Calculated properties

compound; symmetry; case; method; remark; result
Si; Fd-3m; Ge on Si's site at the perfect 60° dislocation, Burgers vector 1/2⟨110⟩, line along ⟨110⟩, glide plane (111), core structure: glide set, with a 5/7 ring and its core atoms paired along the line, one defect per 15.4 Å of line; HSE06 on r²SCAN geometries; not checked against measurements; "equilibrium charge state q at the dislocation core for EF = E_VBM + Eg/2 0.00 e; most stable charge state in the bulk with the Fermi level at mid-gap 0.00 e"
Ir(111), with a quarter layer of O in fcc hollows (2×2); -; "surface Ir atom (bonded to O and 9 Ir, and to Cr of the adsorbate; 1.2 Å below the adsorbate-free surface's top heavy atom; one of 2 alike) beside reacted Cr(CO)6 (split into C4CrO4 (on Ir), CO2 (with O from the slab, with no bond to the surface) and CO (on Ir)), coverage 0.98 per nm²"; r²SCAN ΔSCF on r²SCAN+rVV10 geometries; "its lab check passed, but had no case like this; other products may be lower"; "Ir 4f7/2 binding energy (referenced to the Fermi level, calibrated to one measured line) 60.56 eV; iridium 4f7/2 core-electron binding energy shift (ΔCEBE) from the same level in the substrate -0.24 eV; Ir 4f7/2 core-level shift excluding final-state screening, relative to the same line of the substrate -0.26 eV; final-state (screening) contribution to the Ir 4f7/2 binding energy shift from the substrate line 0.02 eV"
HF-covered rutile GeO2(110) (1.9 HF/nm², initially bare); -; removal of one surface atom as H2O(g), 1.07 nm² surface cell; RPBE//r²SCAN+rVV10; "not checked against measurements; an upper bound; sensitive to the slab's thickness"; minimum removal energy over the sites sampled, any ligands coming from the surface 2.85 eV
the reaction SiH3Cl* → SiH3* + Cl* on Co/Si-terminated CoSi(100) precovered with 13.7 Si per nm²; -; 1.17 nm² cell; RPBE//rev-vdW-DF2; -; "Ea of the reverse step, with the products adsorbed apart as the reference 2.11 eV; energy of the activated complex relative to the reactant in the gas phase 0.94 eV"
alpha-Ge; -; P interstitial (P_i), defects of charge -1, ignoring scattering from mobile carriers; r²SCAN + T-matrix and Boltzmann transport; "this method missed its lab check on dopants that give free carriers; rough, as its electronic state depends on the k-points; rough, as an atom is too loosely held to be harmonic; sensitive to a small gap between the defect's levels"; "κ_lat(300 K) at a defect concentration of 1×10¹⁷ cm⁻³ 60.3 W/mK; lattice thermal conductivity at 300 K for a defect concentration of 1 × 10¹⁸ cm⁻³ 59.4 W/mK; 300 K lattice thermal conductivity at a defect density of 1E19 cm-3 53.2 W/mK; lattice contribution to the thermal conductivity at 300 K with 1 × 10²⁰ defects per cm³ 34.7 W/mK; lattice thermal conductivity κL (300 K, 1e21 defects/cm³) 14.5 W/mK"
cubic InP; F-43m, cubic; Y incorporated on the In sublattice (Y_In), energetically preferred configuration in each charge state; hybrid DFT (HSE06); -; triply degenerate eigenvalue of the elastic dipole tensor (q = 0, > 0 for dilatation of the crystal) 4.8 eV
hydroxylated monoclinic HfO2 (001) facet with 7.6 μ-OH groups per nm²; -; "surface Hf atom (bonded to 6 O, and to O of the adsorbate; 1.1 Å below the adsorbate-free surface's top heavy atom) beside intact adsorbed H2O, surface concentration Γ = 0.95 nm⁻²"; PBEsol ΔSCF on r²SCAN+rVV10 geometries; "its lab check passed, but had no case like this; less sure for a transition metal in a compound"; hafnium 4f7/2 core-electron binding energy shift (ΔCEBE) from the same level in the substrate 0.10 eV
polar orthorhombic (Pca21) HfO2 with Ba on 6.25% of the cation sites and compensating vacancies on 3.12% of the O sites; -; clamped to the polar phase's (001) plane at -2% biaxial strain, in its own lowest orientation, one quasi-random Hf30Ba2O62 cell; DFT (r2SCAN); not checked against measurements; "pseudocubic short-axis length 4.929 Å; intermediate edge length of the pseudocubic cell 5.189 Å; longest pseudocubic lattice constant 5.313 Å"
hydroxylated anatase TiO2(001) (4.7 terminal OH nm⁻²); -; "reaction O-Ti(NMe2)3* → O-Ti(NMe2)(NMeCH2)* + HNMe2 (hydrogen transfer between ligands; following O-H* + Ti(NMe2)4 → O-Ti(NMe2)3* + HNMe2; the grafted Ti is bonded to one O of the surface), 1.28 nm² surface cell"; rev-vdW-DF2//r²SCAN+rVV10; "not checked against measurements; the path ends above the lowest product, and the step's own rise may be far lower; the starting surface has a lower form"; Ea,overall incl. desorption (largest energy increase from any state to a later one) 2.40 eV
thermal ALD of Ni2Al3 on Al-terminated Ni2Al3(10-11) from Ni(iPr-dad)2, then Al(CH3)2Cl, then H2; -; doses: 10 Pa for 2 s then 100 Pa for 10 s then 100 Pa for 10 s, with 5 s purges, iPr-dad: 1,4-diisopropyl-1,4-diazabutadiene; a mean-field microkinetic model on rev-vdW-DF2 (worse than guessing on published processes); "this model missed its lab check; the precursor already loosens a ligand as it lands; the model has no sink for the precursor's carbon, so any that stays limits growth; saturation is unsure, as dense layers rebuild the surface; no growth of Ni2Al3, with solid C favoured; that may be false, as this functional puts deposition too far uphill"; "net Al gain per ALD cycle at a substrate temperature of 200 °C 0.00 atoms/nm²; net Ni gain per ALD cycle at a substrate temperature of 200 °C 0.00 atoms/nm²; net Al gain per ALD cycle at a substrate temperature of 300 °C 0.00 atoms/nm²; net Ni gain per ALD cycle at a substrate temperature of 300 °C 0.00 atoms/nm²"
rock-salt CaO supercell with 8 of its 16 Ca atoms replaced by Sr; -; single stress-free SQS, space group P1, pseudocubic axes a ≤ b ≤ c, single-domain response at 0 K and constant strain; DFT-PBEsol; not checked against measurements; "εr along a between E = −1 and +1 MV/cm 23.0; field-induced polarization along a at 1 MV/cm (stiffer sense) 1.94 μC/cm²; dielectric energy density under 1 MV/cm applied in the less polarizable sense along a 0.97 J/cm³; induced dipole moment per unit volume along a at 1 MV/cm (softer bias polarity) 1.95 μC/cm²; dielectric energy density under 1 MV/cm applied in the more polarizable sense along a 0.97 J/cm³"
bixbyite Y2O3; -; N-N pair (N_O–N_O), +1 charge state, S = 1/2, symmetry close to C2; DD-PBE0 on HSE06 geometries; -; "net unpaired spin on all nitrogen atoms combined 0.89 electrons; net unpaired spin on all oxygen atoms combined 0.02 electrons; net unpaired spin on all yttrium atoms combined 0.08 electrons"
non-crystalline In-Ga oxide of metal composition In:Ga = 1:5; -; O atom (bonded to 1 In and 2 Ga at 1.82 to 2.11 Å) (the lower in coupling of 2 such), melt-quench model no. 6, without defects; r²SCAN with semicore states; "such values missed their lab check; a learned potential made the glass"; nuclear quadrupole coupling constant C_Q of ¹⁷O 4.65 MHz
decomposition of adsorbed SiHCl3 to adsorbed SiCl3 and adsorbed H on silicon-terminated CoSi2(111) with 16.1 preadsorbed silicon atoms per square nanometer; -; surface cell area 1.12 nm²; RPBE//rev-vdW-DF2; -; "energy of the activated complex relative to the reactant in the gas phase 1.06 eV; ΔEa,app (covered − clean), with gas-phase reference states 0.11 eV"
Mg3CdTe4; P-43m; B on Mg's site, an ordered alloy; hybrid DFT (HSE06); "a further charge may be stable; this method missed its lab check"; "most positive stable charge 1 e; lowest stable defect charge state -1 e"
(10-10)-oriented AlN surface, otherwise free of adsorbates; -; "reaction NH3(g) + C2H5* → NH2* + C2H6(g) (exchange with a surface group; the molecule's H atom bonds to the surface group's C atom, and the rest of the molecule stays on the surface) at a surface Al atom, H adsorbed on a neighboring N atom, simulation cell of 1.23 nm²"; HSE06-D3(BJ)//r²SCAN+rVV10; its k-points omit Γ, so the gap may be too wide; energy of the slab's lowest unoccupied state relative to the vacuum level after reaction and removal of any gas-phase product -1.80 eV
second transition state in the aqueous cleavage of the Ti-O bond of TiF3-OSi(OH)3 (a cluster model of a silicate of Ti) by H2O2 (keeping its O-O bond); -; "3 further explicit waters, etchant at 1 mol/L, a path on which the metal first binds the new group; at this point: H transfer"; B3LYP-D4/C-PCM; -; "Ti–O_LG distance (LG: leaving group) 1.802 Å; imaginary frequency magnitude 524 cm-1"
vacancy-compensated Na-doped wurtzite Zn0.67Mg0.33O (Na on 8.33% of cation sites, vacancies on 4.17% of O sites); -; zero stress, one Zn28Mg16Na4O46 special quasirandom structure (SQS); DFT (r2SCAN); the same calculation in r2SCAN+rVV10 missed its lab check; "ε∞,⊥ 3.54; extraordinary component of the high-frequency dielectric tensor, E ∥ c 3.60"
In substituting for one Ti atom 1.0 Å beneath the Si-terminated (021) surface of C49-TiSi2; -; lattice parameters a < c < b, relaxed In sits off-site; rev-vdW-DF2; the real surface would probably be partly covered by its own adatoms; "In z-coordinate relative to the top atoms of the clean slab (positive towards vacuum) 0.63 Å; distance of In from the ideal lattice position 1.70 Å; In–Si nearest-neighbour distance 2.65 Å; Bader effective charge of In 0.42 e; Δr_max (host atoms) 0.23 Å"
reaction H2* + Br* → HBr* + H* on Mo/Si-terminated tetragonal MoSi2(110); -; -; RPBE//rev-vdW-DF2; not checked against measurements; ΔrE for separately adsorbed species 1.39 eV
polar Pca2₁ phase of Hf0.5Zr0.5O2 with 9.38 cat.% Sc and 9.38 cat.% P; -; zero stress, one Hf13Zr13Sc3P3O64 special quasirandom structure (SQS); r²SCAN+rVV10; -; "mean Bader net atomic charge on scandium 2.13 e; mean Bader net atomic charge on hafnium 2.72 e; mean Bader net atomic charge on zirconium 2.69 e; mean Bader net atomic charge on phosphorus 3.81 e; mean Bader net atomic charge on oxygen -1.38 e"
Co(CH2CHCH2)(CO)3* + O* -> Co(CO)3* + CH2CHCH2O* on Co (0001); -; -; r²SCAN+rVV10//rev-vdW-DF2; "the same calculation in rev-vdW-DF2 missed its lab check; a ligand is bound by another atom than usual; its magnetic state may differ from rev-vdW-DF2's; only an estimate, as no saddle converged"; Ea relative to separately adsorbed reactants 1.42 eV
amorphous Al2O3 on amorphous InGaZnO4; -; "In atom (bonded to 4 O at 2.03 to 2.17 Å; 3.7 Å from the defect's centre; 0.5 Å into the amorphous InGaZnO4 from the interface) at an O vacancy with added N (charge +5; 3.5 Å into the amorphous InGaZnO4 from the interface) in a stack"; HSE06 ΔSCF; "atoms' shifts narrowly missed their lab check; one small model of the interface; includes a wider rearrangement of the stack; an unsure alignment; atoms move off their sites; the defect has rebonded away from its first site"; In 3d chemical shift relative to the same atom in the absence of the defect 1.07 eV
one Y atom adsorbed on bare NiSi(010) (Pnma, b < a and b < c); -; -; rev-vdW-DF2; "the same calculation in r2SCAN+rVV10 missed its lab check on metal adatoms; the adatom is metastable, as it's lower once it enters or rearranges the surface; the thin slab distorts; the surface is metastable, as it has a lower form"; E_ads (vs. isolated atom, negative = bound) -5.864 eV